Computed values

compound, symmetry, system, measured, functional, CBM depth below vacuum [eV]
orthorhombic boron nitride (BN), #42, "2D slab, 2-layer slab", "BN (cubic, F-43m): electron affinity = -0.3 eV", rev-vdW-DF2, 1.83